isolated neutral N–Ir atom pair, lowest-lying state found, central collision (b = 0), energy in the centre-of-mass frame by scalar-relativistic Hartree-Fock (remark: not checked against measurements) → r_min(E = 300 eV) 0.668 angstrom, r_min(E = 1000 eV) 0.4671 angstrom, r_min(E = 3000 eV) 0.3147 angstrom
amorphous 1:1:2 indium-gallium-zinc oxide, In atom (with a share of the trapped electrons; neighbours O at 2.08, 2.26, 2.32 and 2.40 Å; nearest metal Zn at 2.64 Å; 3.47 Å from the defect) at interstitial H (charge -1; as a hydroxyl; nearest metals Zn at 2.3 Å, Zn at 2.4 Å, In at 2.5 Å, Ga at 2.6 Å and Ga at 2.8 Å) by HSE06 on r²SCAN geometries (remark: such values missed their lab check, which had only other elements; a learned potential made the glass; it may ionize in a larger cell; metals trap two of the electrons, and in HSE06 such forms are almost never as stable as charge +1) → quadrupole coupling constant C_Q of ¹¹⁵In -435 MHz, asymmetry ηQ of the quadrupole coupling tensor 0.49
unbroken, regular Si-O bond in the vicinity of the a-SiO2-on-a-InGaZnO4 interface (model no. 2), 2.1 Å into the amorphous SiO2 from interface 1, total charge 0, reaction: Si-O + a free H atom → Si• + H-O by RPBE (remark: one path at one site in one model; an end point may not be fully relaxed; the path dips below its end; not checked against measurements) → reaction energy, ΔE 0.18 eV
hydrated C6H6N3⁺ ion in solution, singlet, protonated at ring N ×2; ligand, in any protonation state: benzotriazole by ωB97M-V/SMD//B3LYP-D4 with 12 explicit outer waters → average summed intrinsic atomic orbital charge of the outer-sphere waters 0.20 e
gas-phase dissociative ionization e⁻ + ZrCpF → ZrCp + F⁺ + 2 e⁻ by ωB97M-V//ωB97X-D3(BJ) (remark: not checked against measurements; a ground state's spin is unsure) → thermodynamic threshold energy at 0 K 24.36 eV
O-site vacancy in 2:1 In:Zn amorphous oxide (cation atomic ratio), S5 (168-atom structural model) by HSE06 + transition-state theory with r²SCAN prefactors (remark: a learned potential made the glass; not checked against measurements; corrected for the glass's own relaxation) → defect diffusivity at 100 °C in charge state +2, as log10(D in cm²/s) -14.7, defect diffusivity at 200 °C in charge state +2, as log10(D in cm²/s) -11.6, defect diffusivity at 300 °C in charge state +2, as log10(D in cm²/s) -9.6, defect diffusivity at 400 °C in charge state +2, as log10(D in cm²/s) -8.3
amorphous 2:1:2 indium-gallium-zinc oxide, O atom (bonded to 3 Zn; 3.48 Å from the defect) at an O vacancy holding two H (charge 0; as two H on metals; the missing O was bonded to 2 In and 2 Zn; nearest metals In at 2.2 Å, In at 2.2 Å, Zn at 2.6 Å, Zn at 3.1 Å and In at 3.7 Å) by LAK on r²SCAN geometries (remark: such values missed their lab check; a learned potential made the glass) → ¹⁷O NMR quadrupolar coupling parameter C_Q 4.32 MHz
amorphous InGaZnO4 of low density (4.75 g/cm³), In atom (bonded to 4 O; 2.91 Å from the defect) at interstitial H (charge -1; as a hydroxyl; nearest metals Zn at 2.4 Å, In at 2.6 Å, In at 2.6 Å, In at 2.9 Å and Zn at 3.2 Å) by LAK on r²SCAN geometries (remark: such values missed their lab check, which had only other elements; a learned potential made the glass; it may ionize in a larger cell; metals trap two of the electrons, and in HSE06 such forms are almost never as stable as charge +1; the sign means little, as η is near 1) → quadrupole coupling constant C_Q of ¹¹⁵In 190 MHz